Simulation summary

| Formula | Functional | Remark | Hole barrier [eV] |
|---|---|---|---|
| amorphous SiO2/BeLa interface | r2SCAN with HSE06 band edges | a learned potential made the glass; doubtful | 5.93 |
| amorphous Al2O3/CoTa interface | r2SCAN with HSE06 band edges | a learned potential made the glass; doubtful | 4.52 |
| monolayer Bi2Te3 on Pt(100) | r2SCAN+rVV10 with HSE06 band edges | the sheet didn't stay whole; this method failed a lab check: a barrier's change between two contacts, against spectra | 1.15 |
| amorphous SiO2/Pb interface | r2SCAN with HSE06 band edges | a learned potential made the glass; doubtful | 5.42 |
| amorphous HfO2/PtTa interface | r2SCAN with HSE06 band edges | a learned potential made the glass; doubtful | 3.84 |
| GaN channel with an amorphous Al0.7Sr0.3O1.35 dielectric | r2SCAN with hybrid band edges | a learned potential made the glass | 1.24 |
| amorphous Si2Ta2O9 on GaN | r2SCAN with hybrid band edges | a learned potential made the glass | 1.74 |
| amorphous LaPO4 on GaN | r2SCAN with hybrid band edges | a learned potential made the glass | 1.06 |
| amorphous HfSiO4/Pt3Ni interface | r2SCAN with HSE06 band edges | a learned potential made the glass; doubtful | 3.50 |
| PtSb on amorphous HfO2 | r2SCAN with HSE06 band edges | a learned potential made the glass; doubtful | 3.11 |
| GaN channel with an amorphous BeSiO3 dielectric | r2SCAN with hybrid band edges | a learned potential made the glass | 1.53 |
| amorphous HfO2/AgSn interface | r2SCAN with HSE06 band edges | a learned potential made the glass; doubtful | 3.64 |
| amorphous Al2O3/LaSn interface | r2SCAN with HSE06 band edges | a learned potential made the glass; doubtful | 4.91 |
| amorphous ZrO2/AlPt interface | r2SCAN with HSE06 band edges | a learned potential made the glass; doubtful | 3.92 |
| amorphous ZrO2/Pd3Al interface | r2SCAN with HSE06 band edges | a learned potential made the glass; doubtful | 3.50 |
| amorphous ZrO2/AlCa interface | r2SCAN with HSE06 band edges | a learned potential made the glass; doubtful | 4.34 |